DFT results

At the PBEsol level, the (100) Sb2Te3 surface (Immm, #71) (film thickness 8.6 Å) shows an average nearest-neighbor distance of 2.915 Å, a height difference between the highest and lowest nuclei in the film of 7.257 Å and a smallest interatomic separation of 2.783 Å.
At the PBE+D3(BJ) level, an ultrathin sheet of SiSSe (P3m1, #156) (2-layer) shows an average nearest-neighbor distance of 2.375 Å, a thickness t measured between outermost atomic centres of 8.661 Å and a mean interlayer distance of 5.897 Å.
According to PBE, the (11-20) In3Al2P5 surface (R3m, #160) (film thickness 4.1 Å) has an average nearest-neighbor distance of 2.397 Å, a height difference between the highest and lowest nuclei in the film of 2.717 Å and a smallest interatomic separation of 2.309 Å.
At the PBEsol level, the (110) BeSnP2 surface (I-42d, #122) (film thickness 3.8 Å) shows an average nearest-neighbor distance of 2.190 Å, a height difference between the highest and lowest nuclei in the film of 2.374 Å and a smallest interatomic separation of 2.090 Å.
According to PBE, the (110) YInN2 surface (P4/mmm, #123) (film thickness 4.8 Å) has an average nearest-neighbor distance of 2.291 Å, a height difference between the highest and lowest nuclei in the film of 2.453 Å and a smallest interatomic separation of 2.276 Å.
At the PBE level, the (311) Ru surface (Fm-3m, #225) (film thickness 6.9 Å) shows an average nearest-neighbor distance of 2.568 Å, a height difference between the highest and lowest nuclei in the film of 5.377 Å and a smallest interatomic separation of 2.568 Å.
According to r2SCAN, the (001) bcc In surface (film thickness 5.6 Å) has an average nearest-neighbor distance of 3.235 Å, a height difference between the highest and lowest nuclei in the film of 3.681 Å and a smallest interatomic separation of 3.235 Å.
At the PBEsol level, the (11-20) surface of InGaAlSb3 (P3m1) (4.4 Å film) shows an average nearest-neighbor distance of 2.652 Å, a height difference between the highest and lowest nuclei in the film of 3.082 Å and a smallest interatomic separation of 2.607 Å.
At the PBE+D3(BJ) level, a sheet of CrI2 (Cmc21) (1 layer) shows an average nearest-neighbor distance of 2.741 Å, a thickness t measured between outermost atomic centres of 3.307 Å, a lattice parameter a of 3.907 Å and a b lattice parameter of 7.385 Å.
According to PBEsol, α-quartz GeO2 (P3121) (remark: doubtful) has an average nearest-neighbor distance of 1.752 Å and a mean Ge–neighbor distance (4 nearest neighbors) of 1.755 Å.
According to PBE, the (11-20) PdNi surface (R-3m, #166) (film thickness 8.1 Å) has an average nearest-neighbor distance of 2.522 Å, a height difference between the highest and lowest nuclei in the film of 6.816 Å and a smallest interatomic separation of 2.425 Å.
At the PBEsol level, the (10-10) ZrTi2N3 surface (P-3m1, #164) (film thickness 5.3 Å) shows an average nearest-neighbor distance of 1.944 Å, a height difference between the highest and lowest nuclei in the film of 4.148 Å and a smallest interatomic separation of 1.905 Å.
At the PBE level, the (110) cubic ZnSe surface (film thickness 6.1 Å) shows an average nearest-neighbor distance of 2.430 Å, a height difference between the highest and lowest nuclei in the film of 4.340 Å and a smallest interatomic separation of 2.412 Å.
According to PBE, the (001) surface of orthorhombic TiNiSi (Pnma) (10.5 Å film) has an average nearest-neighbor distance of 2.398 Å, a height difference between the highest and lowest nuclei in the film of 9.268 Å and a smallest interatomic separation of 2.274 Å.
According to PBEsol, the (0001) Fe2Ni surface (P-3m1, #164) (film thickness 12.1 Å) has an average nearest-neighbor distance of 2.372 Å, a height difference between the highest and lowest nuclei in the film of 11.10 Å and a smallest interatomic separation of 2.292 Å.
According to r²SCAN+D3(BJ), an ultrathin sheet of orthorhombic AgF2 (4-layer) has an average nearest-neighbor distance of 2.074 Å, a thickness t measured between outermost atomic centres of 9.936 Å and a mean interlayer distance of 2.850 Å.